DFT results

compound & space group & system & theory & result \\
\hline
TiMo3Se4Te4 & P3m1 & - & r2SCAN+rVV10 & lattice parameter along the a axis 3.468 angstrom; unit-cell parameter c 27.01 angstrom \\
AgF₁₂Nb₂ & - & Br substitutional on F (BrF) (site 3 of 6) in a sheet, 1 in 24 & r²SCAN & lattice parameter along the a axis 5.136 angstrom; unit-cell edge length b 6.029 angstrom; thickness d from the bottommost to the topmost atom 8.230 angstrom; ΔA_atom/A_atom 5.534 % \\
tetragonal AgCu & P4mm, No. 99 & - & r²SCAN & lattice parameter along the a axis 2.865 angstrom; unit-cell parameter c 17.52 angstrom \\
orthorhombic Ba₂MgP₂ & Ibam, No. 72 & - & r²SCAN & lattice parameter along the a axis 7.070 angstrom; unit-cell edge length b 13.11 angstrom; unit-cell parameter c 6.488 angstrom \\